Calculated properties

DFT-r2SCAN run on α-Al₂O₃ (space group R3̄c), Hf(Al)–Zn(Al) pair, in its lowest form at each charge (remark: not checked against measurements) finished: minimum principal component of the elastic dipole tensor for q = 0 (positive = expansive) = 20.7 eV, middle principal value of the elastic dipole tensor Pij at q = 0 (positive = expands the crystal) = 26.7 eV, highest principal component of the elastic dipole tensor, P_max (charge state 0, positive for expansion of the host) = 26.7 eV
DFT-HSE06 run on alpha-quartz SiO2 (space group P3221), Zr on Si's site next to a vacancy of O, net spin 0 μB at charge +2 and 1 μB at charge +1, in a metastable form at charge +1 (remark: it has rearranged away from the named sites; one charge is never the lowest (negative U); an unsure charge correction; one vibration describes it poorly; such values missed their lab check) finished: Huang-Rhys parameter for charge state +2, from the relaxed geometry of charge state +1 = 40, effective vibrational quantum ħΩ at charge +2 along the generalized coordinate Q between charge states +2 and +1 = 25 meV, Huang-Rhys parameter for charge state +1, from the relaxed geometry of charge state +2 = 67, effective vibrational quantum ħΩ at charge +1 along the generalized coordinate Q between charge states +2 and +1 = 24 meV, FWHM at 0 K of the luminescence from hole capture by a centre of charge +1 = 0.48 eV
r²SCAN-D4//ωB97X-D3(BJ) run on pre-reaction complex of the gas-phase ligand exchange SiH(OCH₃)₃ + BH₃ → SiH₂(OCH₃)₂ + BH₂OCH₃, singlet (remark: not checked against measurements) finished: enthalpy relative to the separated reactants at 298 K = -79.3 kJ/mol
DD-r²SCAN run on beta-Ga₂O₃ (space group C2/m), Fe(Ga)–Hf(Ga) pair, in its lowest form at each charge (remark: the supercell may bias an open shell's anisotropy; not checked against measurements) finished: dE_f/dε for biaxial strain in the (001) plane, tension positive, q = 0 = -200 meV/%, strain coefficient of the formation energy for uniaxial stress along [100], tension positive, charge state q = 0 = -45 meV/%